Simulation summary

Formula, Space group, System, Theory, Remark, Result
HfTa7C8, P2/m, "neutral Hf-on-Ta antisite defect (HfTa) (site 1 of 5), 32-atom simulation cell, with respect to the elemental phases", r2SCAN+SOC, -, formation energy -0.98 eV
Fe4Pt5, I4/mmm, "(110) slab, t_film = 11.4 Å", DFT (PBEsol), -, surface energy 2.60 J/m2
BaAu4Bi, F-43m, -, HSE06 hybrid DFT, doubtful, density of states within about 0.4 eV of the Fermi level 0.267 states/eV per atom
NbIr3, P63/mmc, "(10-10) slab, t_film = 9.6 Å", DFT (PBEsol), -, surface energy 3.23 J/m2